[PET-OMat-S (machine-learned potential)] In5P2AsSb2 [#8], neutral In monovacancy (next to 1 As and 3 Sb), 30-atom supercell, referenced to the pure elements: formation energy = 1.65 eV
[LDA] Ge2SSe, neutral S on the Se site in a sheet, 36-atom supercell, referenced to the pure elements: formation energy = -0.38 eV
[PBE] SnCuPF [#123], neutral Cu monovacancy, 32-atom supercell, referenced to the pure elements: formation energy = -0.24 eV
[MACE-MPA-0 (machine-learned potential)] Al2AsBi [#156], neutral native As interstitial, 36-atom supercell, referenced to the pure elements: formation energy = 1.24 eV
[r2SCAN+rVV10] NbMoSe3Te [#156], neutral Mo monovacancy, 24-atom supercell, referenced to the pure elements (remark: doubtful: it includes the strain energy of another functional's geometry): formation energy = 5.26 eV
[PBE+D3] β-Si3N4 [#176], neutral N monovacancy (site 2 of 2), 28-atom supercell, N-rich conditions (remark: doubtful: it includes the strain energy of another functional's geometry): formation energy = 5.51 eV
[LDA] Sn2GeSi [#156], neutral Sn monovacancy (site 3 of 4), 32-atom supercell, referenced to the pure elements (remark: doubtful: it includes the strain energy of another functional's geometry): formation energy = 2.87 eV
[PET-OMAD-S+D3(BJ) (machine-learned potential)] Ga4PAs3 [#38], neutral As monovacancy (site 1 of 2), -1.5% biaxial (001) strain, 48-atom supercell, elemental reference states: formation energy = 2.76 eV
[PBE] Hg2SSe [#156], neutral interstitial O atom, 36-atom supercell, referenced to the pure elements: formation energy = -0.20 eV
[PBEsol] In2AlGaAs3Sb [Pm], neutral Sb-on-Al antisite, 32-atom cell, from the pure elements: formation energy = 1.91 eV
[PBE] FeSi-type RhSi, neutral Si monovacancy, 32-atom supercell, Si-rich conditions: formation energy = 1.80 eV
[PBE] GaInAsSb [#160], neutral As monovacancy, 28-atom supercell, referenced to the pure elements (remark: doubtful): formation energy = 2.42 eV
[r2SCAN] zinc-blende SiGe, neutral interstitial H atom, 32-atom supercell, Si-rich conditions (remark: doubtful: it includes the strain energy of another functional's geometry): formation energy = 1.68 eV
[PBEsol] Cu3Au-type HfIr3, neutral interstitial O atom, 32-atom supercell, Hf-rich conditions: formation energy = 0.49 eV
[PBEsol] V2H [#141], neutral interstitial C atom, 24-atom supercell, V-rich conditions: formation energy = -0.62 eV
[LDA] ZrTa2C3 [#164], neutral Ta monovacancy, 24-atom supercell, referenced to the pure elements (remark: doubtful: it includes the strain energy of another functional's geometry): formation energy = 6.48 eV
[LDA] TiNi5 [#216], neutral Ni monovacancy (6-fold site), 24-atom supercell, Ni-rich conditions: formation energy = 1.48 eV
[MACE-MPA-0 (machine-learned potential)] TiW [#221], neutral W monovacancy, 32-atom supercell, Ti-rich conditions: formation energy = 1.87 eV
[r2SCAN] marcasite FeTe2 [Pnnm], neutral Te interstitial, 24-atom cell, Fe-rich (remark: doubtful: it includes the strain energy of another functional's geometry): formation energy = 6.65 eV
[PBEsol] RbZn4As3 [#123], neutral Zn on the As site (4-fold site), 32-atom supercell, referenced to the pure elements: formation energy = 1.96 eV
[PBE+D3(BJ)] TaWS3Se [#156], neutral S monovacancy (site 1 of 3), 24-atom supercell, referenced to the pure elements: formation energy = 3.81 eV
[PBEsol+D3(BJ)] MgZnO2 [Pmn21], neutral Zn vacancy, under +0.8% of biaxial strain in the (001) plane ({0001} on the underlying hexagonal axes), 32-atom cell, from the pure elements: formation energy = 6.51 eV
[MACE-MPA-0 (machine-learned potential)] GaAlAs2 [R3m], neutral As vacancy (next to 4 Ga), 32-atom cell, from the pure elements: formation energy = 2.79 eV
[r2SCAN] Sn4Si4C5Ge3 [#6], neutral Si monovacancy (site 2 of 4), 32-atom supercell, referenced to the pure elements: formation energy = 1.01 eV